Calculated properties

Task: estimate the r2SCAN meta-GGA result for As2 Cd1 K4 (space group No. 166).
Answer: density 2.58 g/cm³, energy above competing phases -49 meV/atom and cohesive energy 2.01 eV/atom

Task: estimate the r2SCAN meta-GGA result for Be1 S5 Zn4 (space group No. 82).
Answer: density 3.88 g/cm³, energy above competing phases 9 meV/atom and cohesive energy 3.45 eV/atom

Task: estimate the r2SCAN meta-GGA result for B2 C6 Ca1 (space group No. 65).
Answer: density 2.15 g/cm³, cohesive energy 6.91 eV/atom and states at Fermi level 0.005 per eV per atom

Q: What does r2SCAN meta-GGA give for Sr2LaBiO6 (space group P21/c)?
A: The density is 6.47 g/cm³, the energy above competing phases is -16 meV/atom and the cohesive energy is 5.26 eV/atom.

Q: What does r2SCAN meta-GGA give for NaHgAsO4 (space group Cmcm)?
A: The density is 6.11 g/cm³, the energy above competing phases is 34 meV/atom and the cohesive energy is 3.55 eV/atom.

Task: estimate the DFT (PBEsol) result for Sc4C3 (space group I-43d).
Answer: density 3.95 g/cm³ and energy above competing phases -32 meV/atom

Measurements on Cu3VS4 (P-43m) find a density of 3.86 g/cm³ (sulvanite).
Q: What does r2SCAN meta-GGA give for sulvanite (Cu3VS4)?
A: The density is 3.95 g/cm³, the energy above competing phases is -122 meV/atom and the cohesive energy is 4.24 eV/atom.

Task: estimate the r2SCAN+rVV10 result for lead fluoroiodide (space group No. 129).
Answer: density 7.43 g/cm³, energy above competing phases -15 meV/atom and cohesive energy 3.50 eV/atom

Task: estimate the rev-vdW-DF2 result for Pt1 Sr2 Zn1 (space group No. 160).
Answer: density 5.60 g/cm³, energy above competing phases 25 meV/atom and states at Fermi level 0.55 per eV per atom

Q: What does r2SCAN meta-GGA give for MgNb2Ru3 (space group P4/mmm)?
A: The density is 9.08 g/cm³, the energy above competing phases is -17 meV/atom, the cohesive energy is 5.94 eV/atom and the states at Fermi level is 0.26 per eV per atom.

Task: estimate the r2SCAN+rVV10 result for Ga1 Mg2 Pt1 (space group No. 194).
Answer: density 7.41 g/cm³, energy above competing phases -75 meV/atom, cohesive energy 3.88 eV/atom and states at Fermi level 0.26 per eV per atom

Task: estimate the r2SCAN meta-GGA result for Ni2 Pt7 (space group No. 162).
Answer: density 18.79 g/cm³, energy above competing phases -3 meV/atom, cohesive energy 5.55 eV/atom and states at Fermi level 0.65 per eV per atom

Q: What does r2SCAN+rVV10 give for Ga4 Hg1 Sb4 Te1 (space group No. 44)?
A: The density is 6.14 g/cm³, the energy above competing phases is 15 meV/atom and the cohesive energy is 2.83 eV/atom.

Task: estimate the r2SCAN meta-GGA result for ordered In0.5Al0.5Se (space group No. 140).
Answer: density 4.84 g/cm³, energy above competing phases -47 meV/atom, cohesive energy 3.61 eV/atom and states at Fermi level 0.06 per eV per atom

Task: estimate the r2SCAN meta-GGA result for quaternary Heusler VFeCoAl.
Answer: density 6.80 g/cm³, energy above competing phases 11 meV/atom, cohesive energy 4.75 eV/atom and states at Fermi level 0.35 per eV per atom

Task: estimate the r2SCAN meta-GGA result for ordered Zr0.25Ti0.75N (space group No. 166).
Answer: density 5.97 g/cm³, energy above competing phases 47 meV/atom, cohesive energy 6.75 eV/atom and states at Fermi level 0.40 per eV per atom

Measurements on LaP (Fm-3m) find a density of 5.22 g/cm³ and a cohesive energy of 1050 kJ/mol (heats of formation).
Task: estimate the r2SCAN meta-GGA result for rocksalt lanthanum phosphide (space group No. 225).
Answer: density 5.04 g/cm³, energy above competing phases -235 meV/atom and cohesive energy 5.48 eV/atom

Task: estimate the r2SCAN meta-GGA result for Sm3Rh8Sn4 (space group Fm-3m).
Answer: density 10.40 g/cm³, energy above competing phases 34 meV/atom and states at Fermi level 0.48 per eV per atom

Task: estimate the r2SCAN meta-GGA result for C4 Nb1 Sc1 Zr2 (space group No. 166).
Answer: density 6.12 g/cm³, energy above competing phases 71 meV/atom, cohesive energy 7.34 eV/atom and states at Fermi level 0.16 per eV per atom

Q: What does r2SCAN+U give for Zn4Ni5Te3O18 (space group P3)?
A: The density is 6.42 g/cm³ and the energy above competing phases is 10 meV/atom.

Task: estimate the DFT-LDA result for Ga2 Sb2 Te5 (space group No. 164).
Answer: density 6.82 g/cm³, energy above competing phases 74 meV/atom and states at Fermi level 0.37 per eV per atom

Task: estimate the r2SCAN+rVV10 result for Fe1 O7 Sb3 (space group No. 20).
Answer: density 6.41 g/cm³, energy above competing phases 232 meV/atom and cohesive energy 4.37 eV/atom

In experiments on F5 Fe1 K2 (orthorhombic, Pn2_1a, Pna21), the density is 3.16 g/cm³ (measured density).
Q: What does r2SCAN+U give for F5 Fe1 K2 (space group No. 62)?
A: The density is 3.18 g/cm³ and the energy above competing phases is -16 meV/atom.

Q: What does r2SCAN meta-GGA give for Ni2 O9 V4 (space group No. 9)?
A: The density is 5.31 g/cm³, the energy above competing phases is 27 meV/atom and the cohesive energy is 5.83 eV/atom.

As measured, Tl (hcp, P63/mmc) has a cohesive energy of 182 kJ/mol (atomisation energy). As measured, Tl (β, Im-3m) has a density of 11.54 g/cm³.
Task: estimate the r2SCAN+rVV10 result for bcc thallium metal (without spin polarization).
Answer: density 11.69 g/cm³, cohesive energy 2.35 eV/atom and states at Fermi level 0.438 per eV per atom

Task: estimate the r2SCANh result for Cu1 Hg8 O16 Zn7 (space group No. 2).
Answer: density 9.46 g/cm³ and energy above competing phases 74 meV/atom

Task: estimate the r2SCAN meta-GGA result for Mo2 Ni3 Si1 (space group No. 194).
Answer: density 9.12 g/cm³, energy above competing phases 7 meV/atom, cohesive energy 5.31 eV/atom and states at Fermi level 0.70 per eV per atom

Task: estimate the r2SCAN meta-GGA result for Ba1 O4 Sm2 (space group No. 62).
Answer: density 7.19 g/cm³ and energy above competing phases -27 meV/atom

Q: What does r2SCAN meta-GGA give for Ga3 Si1 Tm4 (space group No. 25)?
A: The density is 8.60 g/cm³, the energy above competing phases is 2 meV/atom and the states at Fermi level is 0.53 per eV per atom.

Q: What does r2SCAN meta-GGA give for O24 Pb7 Sc1 Ti8 (space group No. 99)?
A: The density is 7.20 g/cm³, the energy above competing phases is 44 meV/atom, the cohesive energy is 5.88 eV/atom and the states at Fermi level is 0.12 per eV per atom.

Q: What does r2SCAN meta-GGA give for Cd1 Mg2 O6 Te1 (space group No. 146)?
A: The density is 5.60 g/cm³, the energy above competing phases is 24 meV/atom and the cohesive energy is 4.36 eV/atom.

Task: estimate the r2SCAN meta-GGA result for Ho2 Ni3 Si5 (space group No. 72).
Answer: density 7.31 g/cm³, energy above competing phases -17 meV/atom and states at Fermi level 0.24 per eV per atom